First-principles data

Task: estimate the r2SCAN result for the titanium tantalum silicide Ti3Ta2Si3 (Ama2, #40).
Answer: heat of formation -0.70 eV/atom